LuLaSi2 [Amm2] was studied in hybrid DFT (HSE06), where its lowest optical phonon at the zone centre (negative if imaginary) equals 111.7 cm⁻¹.

Within PET-OMat-S (machine-learned potential), Ag2IrBr6 [Fm-3m] is found to have a lowest optical phonon at the zone centre (negative if imaginary) of -83.13 cm⁻¹.

Within PET-OMAD-S (machine-learned potential), In6N5As [P31m] is found to have a lowest optical phonon at the zone centre (negative if imaginary) of 69.55 cm⁻¹.

Within rVV10, C8H4N2S2 [P2_1/c] is found to have a lowest optical phonon at the zone centre (negative if imaginary) of 36.03 cm⁻¹.

Al2GaIn2N5 [I-4m2] was studied in PET-OMAD-S (machine-learned potential), where its lowest optical phonon at the zone centre (negative if imaginary) equals 83.85 cm⁻¹.

Within DFT (PBEsol), CsPtO6I [P312] is found to have a lowest optical phonon at the zone centre (negative if imaginary) of 51.11 cm⁻¹, a mean electronic relative permittivity of 4.166 and a long-wavelength refractive index (mean over directions) of 2.041.

Within SevenNet-0 (machine-learned potential), Mo4N3 [I4/mmm] is found to have a lowest optical phonon at the zone centre (negative if imaginary) of -142.5 cm⁻¹.

Within DFT (LDA), CoSbS3 [C2/m] is found to have a lowest optical phonon at the zone centre (negative if imaginary) of 74.59 cm⁻¹.

Within hybrid DFT (HSE06), ScLuSi2 [Amm2] is found to have a lowest optical phonon at the zone centre (negative if imaginary) of 156.8 cm⁻¹.

Within PBEsol+D3, Ca4As2HBr [R-3m] is found to have a lowest optical phonon at the zone centre (negative if imaginary) of 67.43 cm⁻¹.

Y3C2 [R-3m] was studied in SevenNet-0 (machine-learned potential), where its lowest optical phonon at the zone centre (negative if imaginary) equals 79.65 cm⁻¹.

Within SevenNet-0 (machine-learned potential), Au4PdY [F-43m] is found to have a lowest optical phonon at the zone centre (negative if imaginary) of -35.32 cm⁻¹.